According to ωB97X-D3(BJ), an intermediate of the gas-phase oxidative addition RhCp + PH3 → RhH(PH2)Cp (triplet, with both the old and the new bonds) has an entropy minus the summed entropies of the isolated reactants, all at 1 bar and 298 K of -130.1 J/(mol K), a sum of Hirshfeld charges on the atoms of the first reactant of 0.04 e and a fragment spin population of reactant 1 of 1.69. At the ωB97X-D3(BJ) level, the product complex of the gas-phase ligand exchange Hf(N(CH3)2)4 + Si2H6 → HfH(N(CH3)2)3 + CH3N(CH3)SiH2SiH3 (singlet) shows an entropy minus the summed entropies of the isolated reactants, all at 1 bar and 298 K of -198.8 J/(mol K), a Hf–Si distance for the extra bond between the two reactants of 2.89 angstrom, a MBO(Hf–Si) for the additional bond between reactants 1 and 2 of 0.24 and a sum of Hirshfeld charges on the atoms of the first reactant of 0.12 e. According to ωB97X-D3(BJ), the pre-reactive complex in the gas-phase reaction of Al(CH3)3 with (CH3)2NNH2 forming Al(CH3N(CH3)NH)(CH3)2 and CH4 (singlet) has an entropy minus the summed entropies of the isolated reactants, all at 1 bar and 298 K of -180.0 J/(mol K) and a sum of Hirshfeld charges on the atoms of the first reactant of -0.33 e. According to ωB97X-D3(BJ), the reactant complex of the gas-phase oxidative addition Pt(acac)2 + N2H4 → Pt(acac)2(NH2)2 (singlet; acac: acetylacetonate) has an entropy minus the summed entropies of the isolated reactants, all at 1 bar and 298 K of -143.1 J/(mol K) and a sum of Hirshfeld charges on the atoms of the first reactant of -0.20 e. According to ωB97X-D3(BJ), the WH(O)2Cl···SiCl(CH3)3 product complex formed by gas-phase ligand exchange between WO2Cl2 and SiH(CH3)3 (singlet) has an entropy minus the summed entropies of the isolated reactants, all at 1 bar and 298 K of -151.9 J/(mol K) and a sum of Hirshfeld charges on the atoms of the first reactant of -0.17 e. According to ωB97X-D3(BJ), an intermediate (IM) formed from B(CH$_{3}$)$_{3}$ and GeH$_{2}$ en route to the insertion product CH$_{3}$B(CH$_{3}$)GeH$_{2}$CH$_{3}$ in the gas phase (singlet, with both the old and the new bonds) has an entropy minus the summed entropies of the isolated reactants, all at 1 bar and 298 K of -168.8 J/(mol K), a B–H distance for the extra bond between the two reactants of 1.37 angstrom, a MBO(B–H) for the additional bond between reactants 1 and 2 of 0.43 and a sum of Hirshfeld charges on the atoms of the first reactant of -0.10 e. At the ωB97X-D3(BJ) level, the HfI$_{4}$···GeH$_{3}$ pre-reaction complex for gas-phase abstraction leading to HfI$_{3}$ + GeH$_{3}$I (doublet) shows an entropy minus the summed entropies of the isolated reactants, all at 1 bar and 298 K of -145.8 J/(mol K), a Hf–Ge distance for the extra bond between the two reactants of 3.01 angstrom, a MBO(Hf–Ge) for the additional bond between reactants 1 and 2 of 0.37, a sum of Hirshfeld charges on the atoms of the first reactant of -0.02 e and a fragment spin population of reactant 1 of 0.45. According to ωB97X-D3(BJ), the reactant complex of the gas-phase abstraction Pt(MeCp)(CH3)3 + CF3 → Pt(MeCp)(CH2)(CH3)2 + CHF3 (doublet) has an entropy minus the summed entropies of the isolated reactants, all at 1 bar and 298 K of -157.5 J/(mol K), a sum of Hirshfeld charges on the atoms of the first reactant of -0.03 e and a fragment spin population of reactant 1 of 0.06. At the ωB97X-D3(BJ) level, the Rh(C2H5)(PF3)2···Al(C2H5)2Cl product complex formed by gas-phase ligand exchange between RhCl(PF3)2 and Al(C2H5)3 (singlet) shows an entropy minus the summed entropies of the isolated reactants, all at 1 bar and 298 K of -207.7 J/(mol K), a Rh–Al distance for the extra bond between the two reactants of 2.34 angstrom, a MBO(Rh–Al) for the additional bond between reactants 1 and 2 of 0.67, a Rh–C distance for the extra bond between the two reactants of 2.28 angstrom, a MBO(Rh–C) for the additional bond between reactants 1 and 2 of 0.49 and a sum of Hirshfeld charges on the atoms of the first reactant of -0.03 e. At the ωB97X-D3(BJ) level, the product complex of the gas-phase ligand exchange Al(N(CH3)2)3 + Si2H6 → AlH(N(CH3)2)2 + CH3N(CH3)SiH2SiH3 (singlet) shows an entropy minus the summed entropies of the isolated reactants, all at 1 bar and 298 K of -179.3 J/(mol K) and a sum of Hirshfeld charges on the atoms of the first reactant of 0.08 e. At the ωB97X-D3(BJ) level, an intermediate of the gas-phase ligand exchange WHCl5 + BH3 → WH2Cl4 + BH2Cl (singlet, with both the old and the new bonds) shows an entropy minus the summed entropies of the isolated reactants, all at 1 bar and 298 K of -165.6 J/(mol K), a W–B distance for the extra bond between the two reactants of 2.60 angstrom, a MBO(W–B) for the additional bond between reactants 1 and 2 of 0.27 and a sum of Hirshfeld charges on the atoms of the first reactant of 0.12 e. At the ωB97X-D3(BJ) level, the reactant complex of the gas-phase protolysis Cu(iPr-amd) + (CH3)2NNH2 → Cu(CH3N(CH3)NH) + HiPr-amd (singlet; HiPr-amd: N,N'-diisopropylacetamidine, iPr-amd: N,N'-diisopropylacetamidinate) shows an entropy minus the summed entropies of the isolated reactants, all at 1 bar and 298 K of -189.5 J/(mol K) and a sum of Hirshfeld charges on the atoms of the first reactant of -0.15 e.